Calculated properties

uncovered GaAs (110) crystal face, etch step *GaBr + Br2(g) → *GaBr-Br + Br (on 1 As), where Br is shared with Ga (Br2 splitting its Br-Br bond; once the site has reacted with 1 Br2), computational cell spanning 1.35 nm² in the surface plane | RPBE//r²SCAN+rVV10 (remark: not checked against measurements; a barrierless path may exist; a higher saddle may lie on the way; a lower path may exist; the molecule first splits at other atoms; the saddle covers only a later part of the step) | Ea from the start of the path 0.72 eV | ETS (relative to separated reactants) -0.57 eV
α-Al2O3 [R-3c], Hf on Al's site next to a vacancy of Al, charge 0, spin 1, about C1 symmetry, nucleus: O with 4 Al at 1.85 to 2.08 Å, 2.29 Å from the atom with the most spin | hybrid DFT (HSE06) | p-orbital spin population in the atom's PAW sphere 0.121 electrons
transition state in the aqueous oxidation of the Si-Ge bond of SiH3-GeH3 (a cluster model of SiGe) by H2SO5, 3 further explicit waters, etchant at 1 mol/L, its parts already together, one-step oxidation; at this point: Si-O forms, Ge-O forms, Si-Ge breaks, O-O breaks and 2 H transfers | B3LYP-D4/C-PCM | r(Si–Ge_leaving) 2.489 Å | imaginary frequency magnitude 549 1/cm | Si···O distance for the bond being formed 1.879 Å | angle between the incoming and leaving groups at the reaction center 74 °
Cr-doped layered hexagonal GaN (4.17% of cation sites, layers held flat), σ = 0, single SQS configuration, Ga46Cr2N48 | r²SCAN+rVV10 | mean net Bader charge of Ga 1.71 e | mean net Bader charge of Cr 1.62 e | mean net Bader charge of N -1.70 e
CO adsorbed on Ir(211) precovered with 7.3 CO per nm², 1.09 nm² cell | rev-vdW-DF2 (remark: the layer rearranges into a higher form than its reference, and a lower one may exist; the layer has a lower arrangement that the search missed) | total net Bader charge summed over the adsorbate atoms -0.24 e | ΔΦ (after minus before adsorption) 0.11 eV | largest harmonic frequency of the adsorbed species 1821 1/cm
Ti(N(CH3)2)4/SiH3Cl thermal ALD of TiSi on the Si-terminated TiSi(210) surface (axes b < c < a), doses: 10 Pa for 2 s then 100 Pa for 10 s, with 5 s purges | a mean-field microkinetic model on rev-vdW-DF2 (worse than guessing on published processes) (remark: this model missed its lab check; growth from the precursor alone may be false; the model has no sink for the precursor's carbon, so any that stays limits growth; saturation is unsure, as dense layers rebuild the surface; no growth of TiSi, with solid SiC favoured; that may be false, as this functional puts deposition too far uphill; the precursor alone deposits more if its residues can form a compound) | net Si GPC at 300 °C 0.0059 atoms/nm² | net Ti GPC at 300 °C 0.00 atoms/nm²
fluorinated bixbyite Y2O3(111), with 3.1 bridging F per nm², Cl atom (bonded to 3 Y of the surface) of reacted MoO2Cl2 (split into ClMoO2 (on O and Y) and Cl (on Y)), coverage 0.52 per nm² | PBEsol ΔSCF on r²SCAN+rVV10 geometries (remark: not checked against measurements; other products may be lower) | EB(Cl 2p3/2) − EB(Cl 2p3/2, Cl bonded to Mo in MoO2Cl2 gas) -3.45 eV
AlN(10-10) (clean surface), Si atom (in H7NSi3; bonded to 3 H and N) of reacted trisilylamine (split into H7NSi3 (on N) and 2 × H (on Al)), at a coverage of 1.08/nm² | r²SCAN ΔSCF on r²SCAN+rVV10 geometries (remark: not checked against measurements; other products may be lower) | Si 2p3/2 binding energy shift relative to Si bonded to 3 H and N in gas-phase SiH3(NSi2H6) -0.86 eV | Si 2p3/2 initial-state shift with respect to Si bound to 3 H and N in the gas-phase SiH3(NSi2H6) molecule 0.15 eV | ΔEFS for Si 2p3/2 relative to Si bonded to 3 H and N in gaseous SiH3(NSi2H6) -1.01 eV
β-Ga2O3 [C2/m], Si on O's site, on the 4i site with 3 Ga neighbours at a mean 1.87 Å | hybrid DFT (HSE06) | nearest-neighbor Si-O distance (charge state +6) 1.74 Å | off-center distance of the Si dopant, charge state +6 2.13 Å
insertion reaction SiCl(CH3)3 + SiF2 → CH3SiCl(CH3)SiF2CH3 in the gas phase | PBE0-D3(BJ)//ωB97X-D3(BJ) (remark: the same calculation in ωB97M-V missed its lab check on activation energies) | enthalpy of activation at 298 K (singlet pathway, from separated reactants) 124.4 kJ/mol
amorphous In-Ga oxide (In:Ga = 2:1), O atom (bonded to 2 In and 2 Ga; 2.86 Å from the defect) at an O vacancy (charge 0; the missing O was bonded to 2 In and 1 Ga; nearest metals Ga at 1.6 Å, In at 2.0 Å, In at 2.6 Å, In at 3.1 Å and In at 3.4 Å) | LAK on r²SCAN geometries (remark: such values missed their lab check; a learned potential made the glass) | ¹⁷O C_Q -3.29 MHz
HCHO adsorbed on Al/Ru-terminated RuAl(110) | detailed balance with unit sticking on rev-vdW-DF2 (remark: this method missed its lab check on binding energies) | log10 of the desorption rate constant in s⁻¹ at 200 °C -0.7 | log10 of the desorption rate constant in s⁻¹ at 300 °C 2.4 | log10 of the desorption rate constant in s⁻¹ at 400 °C 4.6